Simulation summary

Calculations on a pair made of the O interstitial and a S substitutional in alpha-Ge (at the measured lattice, charge +1, spin 1/2, about C1 symmetry) with DD-PBE0 on HSE06 geometries yield a net spin on all the Ge atoms of 0.92 electrons, a net spin on all the O atoms of 0.01 electrons and a net spin on all the S atoms of 0.07 electrons.

Calculations on a pair made of substitutional Sb on the Si site and substitutional P on the Ge site in zinc-blende SiGe (an ordered alloy, charge +1, spin 1/2, about C3v symmetry) with DD-PBE0 on HSE06 geometries yield a net spin on all the Ge atoms of 0.31 electrons, a net spin on all the P atoms of 0.23 electrons, a net spin on all the Sb atoms of 0.20 electrons and a net spin on all the Si atoms of 0.26 electrons.

With r2SCAN on HSE06 geometries, we obtain for a pair made of substitutional Hf on the Zr site and substitutional Ge on the Zr site in monoclinic ZrO2 (P2_1/c) (charge -1, spin 1/2, about C1 symmetry) (remark: this charge is never the stable one) a net spin on all the Ge atoms of 0.48 electrons, a net spin on all the Hf atoms of 0.00 electrons, a net spin on all the O atoms of 0.46 electrons and a net spin on all the Zr atoms of 0.06 electrons.

Calculations on substitutional Ge on the La site in A-La2O3 (charge 0, spin 1/2, about C3v symmetry) with HSE (remark: this charge is never the stable one) yield a net spin on all the Ge atoms of 0.44 electrons, a net spin on all the La atoms of 0.06 electrons and a net spin on all the O atoms of 0.51 electrons.

With PBEsol on HSE06 geometries, we obtain for P on Ge's site next to Y on Ge's site in alpha-quartz GeO2 (P3121) (charge +1, spin 1/2, about C1 symmetry) (remark: a lower, rearranged state exists) a net spin on all the Ge atoms of -0.01 electrons, a net spin on all the O atoms of 1.02 electrons, a net spin on all the P atoms of 0.00 electrons and a net spin on all the Y atoms of -0.01 electrons.

With HSE, we obtain for a pair made of substitutional Zn on the In site and substitutional Ge on the In site in bixbyite In2O3 (charge +1, spin 1/2, on the In site with 6 O at a mean 2.18 Å and the In site with 6 O at a mean 2.19 Å, about C1 symmetry) (remark: a lower, rearranged state exists) a net spin on all the Ge atoms of 0.00 electrons, a net spin on all the In atoms of -0.02 electrons, a net spin on all the O atoms of 1.02 electrons and a net spin on all the Zn atoms of 0.01 electrons.